Simulation summary

| compound | system | functional | remark | E_t − E_v (+2/+1), a-Si2N2O [eV] | trap depth below the conduction band of amorphous Si2N2O, +2/+1 transition [eV] |
|---|---|---|---|---|---|
| missing N atom near the interface of a Si2N2O film on Si(001) | 0.4 Å into the Si from interface 2, at a site bonded to 3 Si | hybrid DFT (HSE06) | one site in one model; one charge is only metastable; the carrier is trapped on other atoms nearby; this method missed its lab check | 1.42 | 3.59 |